Calculated properties

According to DFT (r2SCAN), B2 rubidium hydride has a conduction-band effective mass of 0.42 m0. According to hybrid DFT (HSE06), ordered Ba0.5Sr0.5BeSi in P-3m1, no. 164 has a calculated energy band gap of 0.0 eV.